DFT results

LAK on r2SCAN geometries gives an In atom (neighbours O at 2.04, 2.05, 2.23, 2.28, 2.40 and 2.48 Å; nearest metal Ga at 3.27 Å; 5.2 Å from the defect) at an O vacancy (charge +1; the missing O was bonded to 1 In and 2 Ga; nearest metals In at 2.0 Å, Ga at 2.0 Å, Ga at 3.1 Å, Ga at 3.1 Å and Ga at 3.5 Å) in amorphous In-Ga oxide (In:Ga = 1:5) (remark: not checked against measurements; a learned potential made the glass; the isotropic part lacks core polarization; this form is never the stable one in HSE06) an isotropic hyperfine parameter a for In-115 of 63.0 MHz, an A$_{min}$(¹¹⁵In) (hyperfine principal value of smallest magnitude) of 60.9 MHz, a ¹¹⁵In A-tensor principal value (middle by absolute value) of 61.2 MHz and a ¹¹⁵In hyperfine coupling tensor principal component (largest in magnitude) of 66.9 MHz.